compound  space group  case  method  remark  A_iso(¹⁷⁷Hf) [MHz]  ¹⁷⁷Hf anisotropic hyperfine parameter b (A∥ = a + 2b) [MHz]
zircon-type hafnium silicate  -  vacant Si site (Va_{Si}), charge -2, spin 1, about C2 symmetry, nucleus: Hf with 8 O at 1.98 to 2.42 Å, 2.13 Å from the atom with the most spin, mean of 2 alike  DD-PBE0 on HSE06 geometries  this charge is never the stable one; the isotropic part lacks core polarization  -0.11  0.74
monoclinic hafnium oxide  P2₁/c  Mn atom occupying a Hf lattice site (Mn_{Hf}), charge 0, spin 3/2, about C1 symmetry, nucleus: Hf with 7 O at 2.04 to 2.22 Å, 3.1 Å from the atom with the most spin  DD-PBE0 on HSE06 geometries  hardly checked against measurements for such a metal; the isotropic part lacks core polarization  8.44  0.53
ordered Hf₀.₅Zr₀.₅O₂  Pc  Ga atom occupying a Hf lattice site (Ga_{Hf}), polar orthorhombic phase, Hf and Zr in alternate (001) planes, charge -2, spin 1/2, about C1 symmetry, nucleus: Hf with 7 O at 2.01 to 2.28 Å, 3.57 Å from the atom with the most spin  HSE06 hybrid DFT  this charge is never the stable one; the isotropic part lacks core polarization  2.35  0.69